First-principles data

neutral complex [RuOF$_4$(H$_2$O)] in water, octahedral, S = 1 by B3LYP-D4/C-PCM with no outer waters => shortest bond length from Ru to F 1.848 Å, longest bond length from Ru to F 1.892 Å, bond length from Ru to oxo 1.667 Å, bond length from Ru to water 2.212 Å